First-principles data

According to PBE0@PBE, Sb2SSeTe [R3m] (under biaxial strain of +1.5% in the (0001) plane, other dimensions fixed) has a calculated band gap of 1.13 eV.
According to LDA, GeC [P-6m2] has a density of states within about 0.2 eV of the Fermi level of 0.377 states/eV per atom and a mean Fermi velocity of 9.913 10⁵ m/s.
According to PBE, Li2RhIn [F-43m] (P = 5 GPa) has a volume of 15.1 Å³ per atom.
At the rigid-ion Morse (force field) level, ordered Ge0.5Si0.5O2 [P-421m] (ε_biax = +2.4% in the (100) plane) shows a volume of 9.1 Å³ per atom.
According to PBE, Y3AlO6 [Cm] (remark: doubtful) has a hole mass (harmonic mean over directions) of 1.367 m_e.
According to PBEsol, MgCdInGa3O8 [R3m] has a mean electron mass of 0.22 electron masses.
According to LDA, ReSSe [R3m] has a volume of 17.7 Å³ per atom.
At the GFN1-xTB (tight binding) level, CSi9 [I-4] shows an elastic constant C13 of 79.32 GPa, an elastic constant C33 of 156.0 GPa, an elastic constant C44 of 69.95 GPa, a Poisson's ratio (Hill average) of 0.277, a Vickers hardness (empirical estimate) of 8.238 GPa and a longitudinal speed of sound in a polycrystal of 8.808 km/s.
At the PBEsol level, RuNiAl3 [I4mm] shows a calculated band gap of 0.00 eV.
According to PBE, ordered InP0.5As0.5 [P3m1] (remark: without LO-TO splitting) has a top optical phonon of 308 cm⁻¹.
At the HSE06@PBE level, rocksalt barium sulphide shows a calculated band gap of 3.12 eV. In the lab, it shows a band gap of 3.81 eV (NaCl structure, 2 K, indirect, X-Gamma).
At the PBE level, VPb3 [Pm-3n] shows a density of states within about 0.2 eV of the Fermi level of 0.820 states/eV per atom, a spin polarisation near the Fermi level of 21.56 % and a largest spin moment on one atom of 2.636 μB.